Task: estimate the r2SCAN meta-GGA result for substitutional Be on the Si site at the Lomer dislocation core in Si (space group Fd-3m, No. 227) (Burgers vector 1/2⟨110⟩, line along ⟨110⟩, glide plane (001), core structure: 5/7 ring, one defect per 15.4 Å of line) (remark: not checked against measurements; the crystal between the cell's cores is strongly sheared).
Answer: (0/-2) transition level above the bulk valence band maximum for the defect at the dislocation core 0.29 eV, bulk defect level (0/-1) above Ev 0.10 eV and bulk defect level (-1/-2) above Ev 0.29 eV